{"formula": "Sc₅Hf₅Si₆", "sg": "No. 38", "xc": "r2SCAN", "modulus of rigidity [GPa]": 93, "tensile modulus [GPa]": 222}
{"formula": "CrAu5", "sg": "Cmmm", "xc": "r2SCAN", "calculated density [g cm⁻³]": 16.69, "signed distance to the hull of all other phases (positive above) [meV atom⁻¹]": 10, "cohesive energy per atom [eV per atom]": 3.49, "DOS at the Fermi level [per eV per atom]": 0.25}
{"formula": "ZnCN₂ (zinc cyanamide)", "sg": "No. 122", "case": "F interstitial defect (Fᵢ)", "xc": "r2SCAN, against HSE06's band edges", "acceptor transition level relative to the valence band maximum [eV]": 1.22, "energy separation between the deepest defect level and the nearest band edge [eV]": 1.22}
{"formula": "LiHg₃", "sg": "No. 194", "case": "(101̄0) face", "xc": "PBEsol", "E_surf [J/m²]": 0.43}
{"formula": "ScWB₄", "sg": "No. 71", "xc": "r2SCAN", "mean atomic volume [A^3/atom]": 9.1}
{"formula": "TaSi", "sg": "No. 63", "case": "treated as non-magnetic", "xc": "r2SCAN", "calculated density [g cm⁻³]": 11.49, "cohesive energy per atom [eV per atom]": 6.71, "DOS at the Fermi level [per eV per atom]": 0.475}
{"formula": "TbNb2Al4", "sg": "I4/mmm", "case": "(112) surface", "xc": "r2SCAN", "E_surf [J/m²]": 1.79}
{"formula": "Bi6O8Te", "sg": "R-3", "xc": "HSE06", "formation enthalpy [eV per atom]": -0.99}